Task: estimate the AM05 result for W3Rh (space group Pm-3m).
Answer: N(E) within ~0.2 eV of EF 0.958 states/eV per atom, ⟨vF⟩ 5.981 10⁵ m/s, GH 97.59 GPa, E_VRH 266.0 GPa, elastic stiffness c11 388.9 GPa and elastic stiffness c12 290.4 GPa